First-principles data

TaWMoP₃ (space group P3m1), neutral Ta vacancy defect, relative to the pure elements, supercell of 24 atoms by PBEsol -> defect formation energy 2.9 eV
Si4CGe3 (space group R3m), neutral Si vacancy (site 3 of 4), 32-atom cell, from the pure elements by PET-OMat-S (machine-learned potential) -> defect formation energy 1.3 eV
Mg3Zn2O5 (space group R-3m), neutral Zn vacancy, 40-atom cell, from the pure elements by PET-OMat-S+D3(BJ) (machine-learned potential) -> defect formation energy 5.0 eV
ZrPtSi (space group Pnma), neutral Pt vacancy defect, relative to the pure elements, supercell of 24 atoms by PET-OMAD-S (machine-learned potential) -> defect formation energy 3.1 eV
zinc-blende gallium antimonide, neutral Ga self-interstitial, 32-atom cell, Sb-rich growth conditions by PET-MAD-S 1.6 (machine-learned potential) -> defect formation energy 2.2 eV
Ga4TeSe2S (space group P3m1), neutral Ga-on-Te antisite, 32-atom cell, from the pure elements by PET-OMat-S+D3(BJ) (machine-learned potential) -> defect formation energy 1.8 eV
Ga₂AlAs₂Sb (space group Cm), neutral Ga self-interstitial, relative to the pure elements, supercell of 36 atoms by PET-OMat-S (machine-learned potential) -> defect formation energy 1.3 eV
Zr₂CN (space group Pmmm), neutral N self-interstitial, +3% biaxial strain in the (100) plane (cubic {110}), 32-atom supercell, referenced to the pure elements by PBE (remark: doubtful: it includes the strain energy of another functional's geometry) -> defect formation energy 2.3 eV
CuAg7O4 (space group R-3m), neutral Cu-on-Ag antisite (site 3 of 3), 24-atom cell, from the pure elements by PBE -> defect formation energy -0.6 eV
TiVGe4 (space group F222), neutral Ti vacancy, 36-atom cell, from the pure elements by r2SCAN -> defect formation energy 2.6 eV
ordered Sc₀.₇₅In₀.₂₅N (space group I4/mmm), neutral Sc-on-In antisite, relative to the pure elements, supercell of 32 atoms by PBEsol -> defect formation energy -4.8 eV
L12 PdAu₃ (space group Pm-3m), neutral Au-on-Pd antisite, 32-atom cell, Au-rich growth conditions by RPBE (remark: doubtful: it includes the strain energy of another functional's geometry) -> defect formation energy 0.0 eV
HfSnO₄ (space group Cmmm), neutral Sn vacancy defect, +3% biaxial strain in the (001) plane ({001} in the parent tetragonal cell), 24-atom supercell, referenced to the pure elements by PBEsol -> defect formation energy 11.9 eV
AuCu₂Sn (space group Amm2), neutral Sn vacancy defect (site 2 of 2), relative to the pure elements, supercell of 32 atoms by SevenNet-l3i5 (machine-learned potential) -> defect formation energy 0.3 eV
α-Ti (space group P63/mmc), neutral H interstitial, under +2.4% of biaxial strain in the (0001) plane, 36-atom cell, from the pure elements by PBE -> defect formation energy -0.5 eV
SnPt₃SSe₇ (space group Pm), neutral Pt vacancy defect (next to 2 S and 4 Se), relative to the pure elements, supercell of 24 atoms by PET-OMat-S (machine-learned potential) (remark: doubtful: it includes the strain energy of another functional's geometry) -> defect formation energy 2.8 eV